Computed values

* Pt2Si (diplatinum silicide) [P31m, trigonal], Ge_Si (9-fold site), substituted fraction x = 1/9: PBEsol density of states N(E) averaged over approximately E_F ± 0.4 eV 0.200 states/eV per atom
* Mg2CuAuSn2 [P-4m2, tetragonal]: PBE density of states N(E) averaged over approximately E_F ± 0.4 eV 0.343 states/eV per atom
* ordered Sn0.5Ge0.5 [P2_1/m, monoclinic], Va_Ge^0 (next to 4 Sn), cell size N_atoms = 24: revPBE density of states N(E) averaged over approximately E_F ± 0.4 eV 0.241 states/eV per atom
* NbWS4 [P-6m2, hexagonal], W_Nb^0, cell size N_atoms = 24: GFN1-xTB (tight binding) density of states N(E) averaged over approximately E_F ± 0.4 eV 0.384 states/eV per atom
* pyrite-type platinum diantimonide [Pa-3, cubic], Bi_Sb, 12.5% Bi-doped: r2SCAN density of states N(E) averaged over approximately E_F ± 0.4 eV 0.166 states/eV per atom
* AgSbI4 [P3m1, trigonal], Bi_Sb, substituted fraction x = 1/4: LAK (remark: doubtful: the average over energy may be far from the value at the Fermi level itself, and can even change the other way) density of states N(E) averaged over approximately E_F ± 0.4 eV 0.382 states/eV per atom
* MnCoNi6 [P4/mmm], neutral Mn-on-Co antisite, 32-atom cell: PBE density of states N(E) averaged over approximately E_F ± 0.4 eV 1.123 states/eV per atom, DOS spin polarization near E_F -39.90 %, net μ_spin per cell 37.77 μB, largest local magnetic moment (spin contribution) 3.297 μB
* Sc2Pt3Si2 [Pbam, orthorhombic]: vdW-DF-cx density of states N(E) averaged over approximately E_F ± 0.4 eV 0.235 states/eV per atom